Computed values

## amorphous InGaZnO4 (cooled at 3 K/ps), O atom (bonded to 1 Ga and 2 Zn; 1.73 Å from the defect) at interstitial H (charge +1; as a hydroxyl; nearest metals Ga at 2.3 Å, Zn at 2.4 Å, Zn at 2.5 Å, Ga at 2.6 Å and Zn at 3.2 Å)
LAK on r2SCAN geometries results
remark: such values missed their lab check; a learned potential made the glass
¹⁷O quadrupolar coupling constant C_Q: 4.00 MHz